With RPBE on rescaled r2SCAN geometries, we obtain for cleavage on the (210) plane of Mo [Im-3m] (cut between atomic planes 0.70 Å apart) (remark: not checked against measurements; may be of another magnetic state) a relaxed W_sep (1×1 cell, total for the two surfaces) of 5.86 J m-2, a rigid W_sep (both faces together, unrelaxed) of 6.34 J m-2 and a σ_max of the rigid traction–separation curve (estimated at the r²SCAN peak position) of 36.2 GPa. Calculations on cleavage on the (100) plane of CuAu [No. 123] (L1₀-ordered, cleavage between atomic layers 2.01 Å apart, exposing copper and gold on each side) with DFT (r2SCAN) (remark: not checked against measurements) yield a relaxed W_sep (1×1 cell, total for the two surfaces) of 2.55 J m-2, a rigid W_sep (both faces together, unrelaxed) of 2.58 J m-2, an ideal cleavage strength (rigid separation) of 18.3 GPa, an opening displacement at peak traction of 0.53 Å and a rigid W_sep per broken bond of 0.29 eV. With RPBE on rescaled r2SCAN geometries, we obtain for cleavage through a sheet of Au on Rh sites in the (111) plane of Rh [No. 225] (4.0 Au atoms/nm² (1 per 4 primitive surface cells), charge-neutral supercell, cleaved between atomic layers 2.19 Å apart) (remark: not checked against measurements; may be of another magnetic state) a relaxed cleavage energy (sum over both faces) of 3.00 J m-2. With RPBE on rescaled r2SCAN geometries, we obtain for cleavage on the (01-12) plane of WC [No. 187] (WC-type, stepped cleavage, 5.79 × 5.82 Å surface cell) (remark: not checked against measurements; may be of another magnetic state) a relaxed cleavage energy (sum over both faces, most stable structure found in r2SCAN) of 7.02 J m-2. With DFT (r2SCAN), we obtain for cleavage through a sheet of Co on Ru sites in the (0001) plane of Ru [No. 194] (5.26 Co atoms/nm² (1 per 3 primitive surface cells), charge-neutral supercell, cleaved between atomic layers 2.13 Å apart) (remark: not checked against measurements) a relaxed cleavage energy (sum over both faces) of 5.37 J m-2. With DFT (r2SCAN), we obtain for cleavage on the (100) plane of AlN [No. 216] (split across an interplanar gap of 1.09 Å, exposing nitrogen on one face and aluminum on the opposite face) (remark: not checked against measurements; may depend on the slab's thickness) a relaxed W_sep (1×1 cell, total for the two surfaces) of 11.37 J m-2, a rigid W_sep (both faces together, unrelaxed) of 11.72 J m-2 and a rigid W_sep per broken bond of 3.49 eV. With PBEsol on rescaled r2SCAN geometries, we obtain for cleavage on the (111) plane of TaC [No. 225] (split across an interplanar gap of 1.29 Å, exposing carbon on one face and tantalum on the opposite face) (remark: not checked against measurements; may be of another magnetic state; may depend on the slab's thickness) a relaxed W_sep (1×1 cell, total for the two surfaces) of 9.13 J m-2. With r2SCAN+rVV10 on r2SCAN geometries, we obtain for cleavage on the (110) plane of CuAl₂ [No. 140] (C16 structure, cut between atomic planes 1.35 Å apart, with 1 Al per cell outermost on one side and 2 Al per cell on the other) (remark: not checked against measurements) a relaxed W_sep (1×1 cell, total for the two surfaces) of 2.79 J m-2, a rigid W_sep (both faces together, unrelaxed) of 2.89 J m-2 and a σ_max of the rigid traction–separation curve (estimated at the r²SCAN peak position) of 17.7 GPa. Calculations on cleavage on the (11-20) plane of TiB₂ [No. 191] (AlB₂-type crystal, split between atomic layers separated by 1.51 Å, exposing titanium and boron on each side) with r2SCAN+rVV10 on r2SCAN geometries (remark: not checked against measurements) yield a relaxed W_sep (1×1 cell, total for the two surfaces) of 9.00 J m-2, a rigid W_sep (both faces together, unrelaxed) of 9.10 J m-2 and a σ_max of the rigid traction–separation curve (estimated at the r²SCAN peak position) of 69.6 GPa. Calculations on cleavage on the (101) plane of Ti₂N [No. 136] (anti-rutile-type structure, cut between atomic planes 1.05 Å apart, with Ti outermost on both sides) with DFT (r2SCAN) (remark: not checked against measurements; r2SCAN probably overstates the clean faces' magnetism) yield a relaxed W_sep (1×1 cell, total for the two surfaces) of 5.10 J m-2, a rigid W_sep (both faces together, unrelaxed) of 5.45 J m-2, an ideal cleavage strength (rigid separation) of 38.4 GPa, an opening displacement at peak traction of 0.53 Å and a rigid W_sep per broken bond of 2.43 eV. With HSE06 on r2SCAN geometries, we obtain for cleavage on the (111) plane of Ge [No. 227] (fracture between adjacent planes of atoms initially 2.46 Å apart) (remark: not checked against measurements) a relaxed W_sep (1×1 cell, total for the two surfaces) of 2.50 J m-2. Calculations on cleavage on the (0001) plane of Zr [No. 194] (fracture between adjacent planes of atoms initially 2.58 Å apart) with RPBE on rescaled r2SCAN geometries (remark: not checked against measurements; may be of another magnetic state) yield a relaxed W_sep (1×1 cell, total for the two surfaces) of 3.02 J m-2, a rigid W_sep (both faces together, unrelaxed) of 3.17 J m-2 and a σ_max of the rigid traction–separation curve (estimated at the r²SCAN peak position) of 16.0 GPa. With DFT (r2SCAN), we obtain for cleavage on the (10-11) plane of MoSi2 [P6222] (C40 structure, a cut that shares one atomic plane's atoms between the two sides, with Si outermost on both sides) (remark: not checked against measurements; r2SCAN probably overstates the clean faces' magnetism; treated as a metal, though r2SCAN gives it a small gap) a relaxed W_sep (1×1 cell, total for the two surfaces) of 4.29 J m-2. Calculations on cleavage on the (210) plane of SrO [No. 225] (stepped cut, 5.16 × 11.54 Å cell) with DFT (r2SCAN) (remark: not checked against measurements; may depend on the slab's thickness) yield a relaxed cleavage energy (sum over both faces, most stable structure found in r2SCAN) of 1.767 J m-2. Calculations on cleavage on the (0001) plane of Ti2AlC [P63/mmc] (MAX-phase structure, cut between atomic planes 2.28 Å apart, with Ti outermost on one side and Al on the other) with DFT (r2SCAN) (remark: not checked against measurements; r2SCAN probably overstates the clean faces' magnetism) yield a relaxed W_sep (1×1 cell, total for the two surfaces) of 3.92 J m-2, a rigid W_sep (both faces together, unrelaxed) of 3.95 J m-2, an ideal cleavage strength (rigid separation) of 26.7 GPa, an opening displacement at peak traction of 0.8 Å and a rigid W_sep per broken bond of 0.66 eV. Calculations on cleavage on the (011) plane of TiSi [No. 62] (isotypic with FeB, axes ordered b < c < a, fracture between layers 0.62 Å apart, Si exposed on both fracture faces) with PBEsol on rescaled r2SCAN geometries (remark: not checked against measurements; may be of another magnetic state) yield a relaxed W_sep (1×1 cell, total for the two surfaces) of 4.80 J m-2, a rigid W_sep (both faces together, unrelaxed) of 4.93 J m-2 and a σ_max of the rigid traction–separation curve (estimated at the r²SCAN peak position) of 34.3 GPa. With RPBE on rescaled r2SCAN geometries, we obtain for cleavage on the (210) plane of TiC [No. 225] (interlayer spacing 0.97 Å at the cut, mixed Ti/C termination on both faces) (remark: not checked against measurements; may depend on the slab's thickness) a relaxed W_sep (1×1 cell, total for the two surfaces) of 4.75 J m-2. With DFT (r2SCAN), we obtain for cleavage through a sheet of Li on Ir sites in the (111) plane of Ir [Fm-3m] (3.91 Li per nm² or 1 per 4 primitive cells of the plane, neutral cell, cut between atomic planes 2.22 Å apart) (remark: not checked against measurements) a relaxed cleavage energy (sum over both faces) of 5.05 J m-2. Calculations on cleavage on the (111) plane of FeAl [Pm-3m] (cut between atomic planes 0.82 Å apart, with Fe outermost on one side and Al on the other) with DFT (r2SCAN) (remark: not checked against measurements; a lower, probably false magnetic state was set aside) yield a relaxed W_sep (1×1 cell, total for the two surfaces) of 6.59 J m-2, a rigid W_sep (both faces together, unrelaxed) of 6.87 J m-2, an ideal cleavage strength (rigid separation) of 39.8 GPa, an opening displacement at peak traction of 0.65 Å and a rigid W_sep per broken bond of 0.50 eV. Calculations on cleavage on the (10-10) plane of SnS2 [P-3m1] (1T polytype, cut between atomic planes 1.06 Å apart, with S outermost on both sides) with r2SCAN+rVV10 (remark: not checked against measurements) yield a relaxed W_sep (1×1 cell, total for the two surfaces) of 1.141 J m-2, a rigid W_sep (both faces together, unrelaxed) of 1.768 J m-2, an ideal cleavage strength (rigid separation) of 12.4 GPa, an opening displacement at peak traction of 0.51 Å and a rigid W_sep per broken bond of 1.20 eV. With PBEsol on rescaled r2SCAN geometries, we obtain for cleavage through a sheet of Ni on Au sites in the (111) plane of Au [No. 225] (3.39 Ni atoms/nm² (1 per 4 primitive surface cells), charge-neutral supercell, cleaved between atomic layers 2.38 Å apart) (remark: not checked against measurements; may be of another magnetic state) a relaxed cleavage energy (sum over both faces) of 2.28 J m-2. With r2SCAN+rVV10, we obtain for cleavage on the (0001) plane of GaSe [No. 194] (β-GaS-type structure, cleaved across a 3.31 Å interplanar gap, Se-terminated on both faces) (remark: not checked against measurements) a relaxed W_sep (1×1 cell, total for the two surfaces) of 0.243 J m-2, a rigid W_sep (both faces together, unrelaxed) of 0.243 J m-2, an ideal cleavage strength (rigid separation) of 1.14 GPa and an opening displacement at peak traction of 0.8 Å. With r2SCAN+rVV10 on r2SCAN geometries, we obtain for cleavage on the (210) plane of NiAl [Pm-3m] (cut between atomic planes 0.64 Å apart, with Ni outermost on one side and Al on the other) (remark: not checked against measurements; r2SCAN probably overstates the clean faces' magnetism) a relaxed W_sep (1×1 cell, total for the two surfaces) of 4.99 J m-2, a rigid W_sep (both faces together, unrelaxed) of 5.22 J m-2 and a σ_max of the rigid traction–separation curve (estimated at the r²SCAN peak position) of 28.9 GPa. Calculations on cleavage through a sheet of Sb on Fe sites in the (100) plane of Fe [No. 229] (3.22 Sb atoms/nm² (1 per 4 primitive surface cells), charge-neutral supercell, cleaved between atomic layers 1.39 Å apart) with r2SCAN on rescaled PBEsol geometries (remark: not checked against measurements) yield a relaxed cleavage energy (sum over both faces) of 3.71 J m-2. Calculations on cleavage on the (111) plane of CdS [No. 216] (split across an interplanar gap of 2.54 Å, exposing cadmium on one face and sulfur on the opposite face) with PBEsol on rescaled r2SCAN geometries (remark: not checked against measurements; may depend on the slab's thickness) yield a relaxed W_sep (1×1 cell, total for the two surfaces) of 2.13 J m-2 and a rigid W_sep (both faces together, unrelaxed) of 2.24 J m-2. Calculations on cleavage on the (101) plane of ZrAl₃ [No. 139] (D0₂₃ structure, cleaved between planes 0.49 Å apart, Al-terminated on both sides) with DFT (r2SCAN) (remark: not checked against measurements) yield a relaxed W_sep (1×1 cell, total for the two surfaces) of 3.68 J m-2, a rigid W_sep (both faces together, unrelaxed) of 3.93 J m-2, an ideal cleavage strength (rigid separation) of 25.1 GPa, an opening displacement at peak traction of 0.67 Å and a rigid W_sep per broken bond of 0.48 eV.